Calculated properties

## TiO₂ (anatase, 16 f.u.) with Ti partially replaced by 1 Pb and 2 Ta, most stable of the configurations tested, unstressed, P1 space group, axes in the ideal anatase setting with a ≤ b
r2SCAN+rVV10 results
remark: this method missed its lab check; the cell is polar, so this may be a frozen ferroelectric's response
soft phonon frequency for polarization along a: 242 1/cm
soft-mode frequency (E ∥ b): 246 1/cm
frequency of the c-polarised soft phonon: 263 1/cm
soft-mode share of the a-axis lattice permittivity: 0.12
Δε_soft/ε_ion along b: 0.32
relative contribution of the soft mode to the lattice dielectric constant along c: 0.13

## Ta2N (P-31m), Ar migration by the interstitial mechanism, in the fastest direction, within the (001) plane, under 1 bar of Ar, as if the solution stayed dilute and no compound formed
RPBE + harmonic transition-state theory on rescaled r2SCAN geometries and vibrations results
remark: not checked against measurements; the lowest interstitial has a host atom off its site, which may take a high barrier to reach; in the undisturbed crystal it would dissolve less, bind to vacancies more strongly and perhaps move faster; the small cell strains the saddle, raising its energy
base-10 logarithm of the permeability in atoms per meter per second at 100 °C: -160.7
base-10 logarithm of the permeability in atoms per meter per second at 400 °C: -82.6
base-10 logarithm of the permeability in atoms per meter per second at 800 °C: -46.3

## initially bare α-quartz SiO2(0001), closed by siloxane bridges, after replacing 3.5 O per nm² by S, A = 1.44 nm² per surface cell
r2SCAN+rVV10 results
highest occupied state of the slab's upper half relative to the vacuum level: -7.10 eV
CBM of the slab's upper half vs. vacuum: -2.36 eV

## reaction SiH₂I₂* → SiH₂I* + I* on Ni-terminated δ-Ni₂Si(100) (axes b < a < c) precovered with 5.7 CO per nm², lateral cell area: 1.05 nm²
r2SCAN+rVV10//rev-vdW-DF2 results
remark: not checked against measurements; the layer rearranges into a higher form than its reference, and a lower one may exist; it may split as it lands
reaction energy for separately adsorbed reactants and products: -0.66 eV

## Al-for-Hf substitution at the (010)-plane 180° ferroelectric domain wall in o-phase (Pca2_1) HfO₂, in-register polar layers, tetragonal pattern unchanged, biaxial strain -1% in the plane normal to the polar axis, defect charge -1, non-polar parent-cell position (0, 0, 0), 1 defect/53 Å² of wall
PBEsol on r2SCAN+rVV10 geometries results
remark: not checked against measurements; uncorrected for its images' field, which can attract the wall
absolute energy difference between the two domains: 0.000 eV

## reaction MoCp(CO)2(NO)* → Mo(CO)2(NO)* + (Cp)* on Mo(110) precovered with 4.6 NH per nm², lateral cell area: 1.75 nm²
harmonic transition-state theory on r2SCAN+rVV10//rev-vdW-DF2 results
remark: the same calculation in rev-vdW-DF2 missed its lab check on clean surfaces' barriers; the barrier may be far too high, as the path may not begin at the reactant's lowest pose; DFT didn't follow the whole path; may be too fast, as any rise to the separated fragments isn't counted
log10 γ (reaction probability per gas-phase collision with the surface, no blocking by the layer, 300 °C): 0.0

## amorphous In-Ga-Zn-O (In:Ga:Zn = 1:4:1), O atom (of a hydroxyl; neighbours Ga at 1.86 Å (which has 4 O), Zn at 2.02 Å (5 O); H at 0.969 Å; 0.97 Å from the defect) at interstitial H (charge +1; as a hydroxyl; nearest metals Ga at 2.3 Å, Zn at 2.5 Å, Ga at 2.5 Å, Ga at 2.5 Å and Zn at 2.8 Å), spectrum broadened by 1 eV, photon energies calibrated using the experimental ZnO peak
r2SCAN with half a core hole results
remark: not checked against measurements; a learned potential made the glass
X-ray absorption cross-section σ at O K-edge peak 1 of 3: 1.44 Mb
O K-edge absorption cross section at the 2nd of 3 peaks: 1.03 Mb
absolute height of the 3rd of 3 oxygen K-edge absorption peaks: 0.92 Mb

## anatase TiO2 with 1 Dy for Ti and 1 F for O in 16 formula units, lowest arrangement found, stress-free, space group Pm, the ideal anatase cell's axes a ≤ b
PBEsol on r2SCAN+rVV10 geometries results
remark: this method missed its lab check; functionals give different space groups
optical dielectric constant along the a axis: 6.31
ion-clamped dielectric constant along b: 6.49
ε∞ along c: 5.94

## amorphous In-Ga-Zn-O (In:Ga:Zn = 5:1:3), O atom (of a hydroxyl; neighbours Zn at 2.02 Å (which has 4 O), Zn at 2.03 Å (4 O), Zn at 2.08 Å (4 O); H at 0.997 Å; 1.0 Å from the defect) at interstitial H (charge +1; as a hydroxyl; nearest metals Zn at 2.3 Å, Zn at 2.4 Å, Zn at 2.6 Å, In at 2.8 Å and Zn at 3.0 Å), spectrum broadened by 1 eV, photon energies calibrated using the experimental ZnO peak
LAK with a full core hole on r2SCAN geometries results
remark: such values missed their lab check; a learned potential made the glass
photon energy at which the O K-edge absorption cross section first reaches 0.25 Mb: 533.99 eV
O K-edge absorption centroid position in the 528–548 eV window: 539.45 eV
energy position of peak 1 of 2 in the O K-edge X-ray absorption near-edge structure: 535.7 eV
E_peak (O K-edge XAS, 2nd of 2 peaks): 538.4 eV

## 2-atom manganese cluster on the (111) surface of silver, energetically preferred flat adsorption geometry
r2SCAN+rVV10 results
remark: its magnetic state differs between methods
min. d(Mn–Mn), intracluster: 2.77 Å
nearest-neighbor distance to a surface Ag atom: 2.71 Å
overall charge state of the cluster from Bader charge analysis: 0.92 e
ms of the cluster (Hirshfeld, net): 0.0 Bohr magnetons
E_adh, frozen free-cluster reference (positive = bound): 3.75 eV

## fourth transition state in the aqueous cleavage of the Si-N bond of Si(NH2)F2-NHSiH3 (a cluster model of silicon nitride) by HO2⁻ (keeping its O-O bond), 3 further explicit waters, etchant at 1 mol/L, associative path; at this point: H transfer
ωB97M-V/SMD//B3LYP-D4 results
Wiberg bond index of the Si–N bond to the leaving group: 0.50
IAO charge on the central Si atom: 1.85 e
IAO-derived partial atomic charge on the N being displaced: -1.04 e

## the third transition state in the aqueous cleavage of the Si-N bond of Si(NH2)2(OH)-N(SiH3)2 (a cluster model of silicon nitride) by HF2⁻ with NH4⁺, 3 further explicit waters, etchant at 1 mol/L, its parts already together, associative path; at this point: Si-F forms
ωB97M-V/SMD//B3LYP-D4 results
Wiberg bond index of the Si–N bond to the leaving group: 0.72
IAO charge on the central Si atom: 1.84 e
IAO-derived partial atomic charge on the N being displaced: -1.33 e
Wiberg bond index of the forming Si–F bond: 0.08

## Ir growth on Ir(211) by thermal ALD with alternating pulses of Ir(C₂H₄)₂(acac) and NH₃, doses: 10 Pa for 2 s then 100 Pa for 10 s, with 5 s purges, acac: acetylacetonate
a mean-field microkinetic model on r2SCAN+rVV10//rev-vdW-DF2 (worse than guessing on published processes) results
remark: this model missed its lab check; every site acts as a step edge in the model; the model has no sink for the precursor's carbon, so any that stays limits growth
T_low of the atomic layer deposition window, scanned from 50 to 400 °C: 300 °C

## non-crystalline In-Ga oxide of metal composition In:Ga = 1:1, In atom (bonded to 5 O; 3.78 Å from the defect) at interstitial H (charge -1; as a hydroxyl; nearest metals Ga at 2.3 Å, Ga at 2.6 Å, In at 2.6 Å, Ga at 2.7 Å and In at 2.7 Å)
r2SCAN results
remark: such values missed their lab check, which had only other elements; a learned potential made the glass; metals trap two of the electrons, and in HSE06 such forms are almost never as stable as charge +1; includes a lasting rearrangement of the glass
nuclear quadrupole interaction constant C_Q(¹¹⁵In): 189 MHz
asymmetry parameter of the nuclear quadrupole interaction: 0.68

## hexagonal Ru (P6₃/mmc, No. 194), cleavage along a (0001) plane doped with Al at Ru sites, 15.79 Al nm⁻² = 1 Al per 2D primitive cell, cell charge q = 0, layer spacing d = 2.13 Å at the cut, Al-bearing surface relaxed after cleavage
r2SCAN results
work function (of the face with Al): 4.39 eV

## cubic ZrC (Fm3̄m, No. 225), under (111)[112̄] shear, all other stress components relaxed
PBEsol results
remark: past the first instability in r2SCAN
Cauchy shear stress τ under 38.5% shear deformation: 50.2 GPa
Cauchy shear stress τ under 42% shear deformation: 50.9 GPa
Cauchy shear stress τ under 45.5% shear deformation: 50.8 GPa
Cauchy shear stress τ under 49% shear deformation: 49.4 GPa

## O vacancy with added NH near the interface of nitrided SiO2 on the polar faces of 4H-SiC, nitrided SiO₂/4H-SiC(0001) Si-face interface 1, 0.9 Å into the amorphous SiO₂
HSE06 results
remark: one site in one model; the passivant doesn't stay bonded at the defect
total spin moment in charge state -2: 0.00 Bohr magnetons

## Hf-O hydrolysis step in acidic wet etching of HfO₂ (modeled by the Hf(OH)F₂-OHf(OH)₃ cluster) with aqueous H₃O⁺, 3 additional explicit water molecules, 1 M etchant, hydrolysis
LC-ωPBE-D3(BJ)/SMD//B3LYP-D4 results
remark: this method missed its lab check; the change with temperature is unreliable; the metal has fewer neighbors than in many solids, so may react far more easily than its film; the metal may hold too few waters; ωB97M-V's barriers on metals are below measured ones; forms with a further bridge, which can be much lower, were left out
common logarithm of the transition-state theory (TST) rate per bond per second in 1 molar etchant at 80 °C: 2.5
common logarithm of the transition-state theory (TST) rate per bond per second in 1 molar etchant at 160 °C: 4.4

## bare InP (110) substrate, surface In atom (bonded to 3 P, and to N of the adsorbate; 0.2 Å below the adsorbate-free surface's top heavy atom; one of 2 alike) beside reacted Sn(NMe2)4 (split into C6H18N3Sn (on In) and C2H6N (on P)), θ = 0.68 nm⁻²
HSE06 ΔSCF on r2SCAN+rVV10 geometries results
remark: its lab check passed, but had no case like this; other products may be lower
In 3d5/2 chemical shift referenced to the substrate's own In 3d5/2 line: 0.02 eV

## O at an interstitial site in amorphous In-Ga-Zn oxide (In:Ga:Zn = 2:3:1 at. ratio), site adopting a peroxide structure at charge 0, where one O sits 1.90 Å from Ga and 2.16 Å from In, and the other 1.94 Å from Ga and 2.18 Å from Zn, electron chemical potential at the CBM, energies relative to ½O₂
HSE06 results
remark: a learned potential made the glass; not checked against measurements, and a related check on crystals missed; one site in one model
formation energy at charge 0: 0.95 eV

## bare Al(111), band of the rock of CH3 bonded to N (the 3rd highest in wavenumber of 4 such; 2 modes per cell) at the reacting site after the step SiMe3(NMe2) → SiMe3* + NMe2*, 1.1 nm² cell
rev-vdW-DF2 results
remark: such values missed their lab check in r2SCAN+rVV10; the product may have lower forms
intensity-weighted centroid of the harmonic frequencies: 1050 1/cm

## MoC (P-6m2), dissolved Mg, rich limits set by the pure elements or spontaneous vacancies, ignoring other compounds
r2SCAN results
remark: not checked against measurements
activation energy for interstitial diffusion at equilibrium under Mo-rich conditions, referenced to the most stable site: 6.19 eV
activation energy for interstitial diffusion at equilibrium under C-rich conditions, referenced to the most stable site: 6.62 eV

## aqueous cleavage of the Ge-O bond of Ge(GeH3)(OH)2-OGeH3 (a cluster model of germanium's native oxide) by H2O2 (keeping its O-O bond), microsolvated by 3 extra waters, 1 mol/L etchant, associative route
ωB97M-V/SMD//B3LYP-D4 results
remark: this method missed its lab check
electronic energy of the reactant complex relative to the isolated reactants: -48.5 kJ mol⁻¹
ΔEel(separated reactants → TS1, Ge–O formation + 2 H transfers): 16.5 kJ mol⁻¹
Eel(INT1, adduct) − Eel(separated reactants): 9.8 kJ mol⁻¹
ΔE(TS2, H transfer) relative to separated reactants: 12.7 kJ mol⁻¹
electronic energy change on forming the second intermediate (an adduct) from the isolated reactants: -20.0 kJ mol⁻¹
electronic energy of the third transition state (Ge–O bond breaking) with respect to the separated reactants: -18.1 kJ mol⁻¹

## single Cl atom inserted into amorphous Ta₅₀C₂₅N₂₅, in one cell, at the highest saddle of the easiest endless path, with nearby atoms Ta 2.34, Ta 2.35, Ta 2.35, N 2.57, Ta 2.57 Å away, without zero-point energy
RPBE on rescaled r2SCAN geometries results
remark: not checked against measurements; the glass itself settled at a site, which makes this unsure; a most stable site has a host atom moved to another place, and a lower one may have been missed; for H in metallic glasses such barriers are mostly above the measured ones; a learned potential made the glass
activation energy for diffusion: 3.53 eV

## enolic acetylacetone molecule adsorbed on a clean InAs(110) slab, molecular adsorption, coverage 0.64 nm⁻²
r2SCAN+rVV10 results
shortest O(adsorbate)-In(surface) bond length: 2.31 Å
largest change in oxygen-hydrogen bond length on adsorption: -0.024 Å
largest change in carbon-oxygen bond length on adsorption: 0.019 Å
largest-magnitude change in C-C bond length on adsorption (signed): -0.015 Å

## substitutional Co on the Ni sublattice at the Σ5 (210)/[001] STGB in fluorite NiSi₂, Γ = 1/1.30 atoms/nm²
r2SCAN results
remark: not checked against measurements; the cut leaves faces that lie above the crystal's plain ones
free-surface minus interface segregation energy per solute atom (Rice-Wang, negative = embrittling), with the most stable site on either fracture surface: 0.45 eV
segregation-induced change in ideal work of fracture per unit area, solute at its most stable site on either fracture surface: 0.06 J/m²
E_seg^FS (substitutional in bulk NiSi₂ → lowest-energy site on either fracture surface, negative = bound): 0.55 eV

## Ta2C (P-3m1), dissolved Ti, rich limits set by the pure elements or spontaneous vacancies, ignoring other compounds
r2SCAN results
remark: not checked against measurements; a lower, disordered structure isn't counted; this route is in doubt
activation energy for interstitial diffusion at equilibrium under Ta-rich conditions, referenced to the most stable site: 9.54 eV
activation energy for interstitial diffusion at equilibrium under C-rich conditions, referenced to the most stable site: 10.64 eV

## hydroxylated β-Ga₂O₃ substrate, (010) face, OH site density 5.8 nm^-2 (terminal) and 5.8 nm^-2 (bridging), reaction O-H* + O-ZnEt* → (O)2Zn* + C2H6 (later ligand exchange; following O-H* + ZnEt2 → O-ZnEt* + C2H6; the grafted Zn is bonded to one O and two OH of the surface), lateral cell area of 1.37 nm²
r2SCAN+rVV10 results
transition-state interatomic distance of the H–C bond made in the reaction: 1.52 Å
transition-state interatomic distance of the Zn–O bond made in the reaction: 2.39 Å
R(O-H) in the transition-state geometry, bond broken: 1.16 Å
R(Zn-C) in the transition-state geometry, bond broken: 2.14 Å
lower bound on the TS imaginary frequency: 890 1/cm

## in-plane Nb diffusion at the Ir(111)/TiN(111) coincidence interface (Ti-terminated TiN), surface cell ratio 16:13, misorientation 13.9°, ε1 = 0.8% and ε2 = 0.8% in TiN
r2SCAN results
remark: this method missed its lab check; an idealized interface; metastable, as the host can rebuild around the defect
Ea along [1̄01], with any defect formation energy included: 3.80 eV
Ea along [12̄1], with any defect formation energy included: 3.80 eV
activation energy in the easiest direction minus the bulk value: -0.55 eV
Qgb − Qv + E_seg (minimum over directions, E_seg < 0 for segregation): -0.36 eV

## zinc-blende GaAs, arsenic-on-gallium antisite defect neighboring a boron-for-gallium substitution (As(Ga)–B(Ga)), charge 0, atom: Ga with 4 As at 2.44 to 2.49 Å, 4.0 Å from the defect
r2SCAN results
ground-state partial charge on gallium from Bader analysis: 0.66 e
change in Ga Bader charge relative to the perfect crystal: -0.01 e

## tetragonal MoSi₂ (I4/mmm, No. 139), silicon self-interstitial (Siᵢ)
r2SCAN results
remark: not checked against measurements
saddle-point volume minus initial-state volume for a basal-plane jump: 1.2 Å³
harmonic TST attempt frequency (Vineyard) for basal-plane hops: 2.2 THz
unstable-mode frequency (magnitude) at the saddle point for a jump in the ab plane: 2.7 THz

## layered hexagonal (held flat) AlN with Ca on 8.33% of the cation sites and Hf on 8.33% of the cation sites, clamped to the wurtzite phase's (0001) plane at 0% biaxial strain, one quasi-random Al40Ca4Hf4N48 cell
r2SCAN results
remark: not checked against measurements
cell parameter a: 3.207 Å
c-axis lattice parameter: 4.560 Å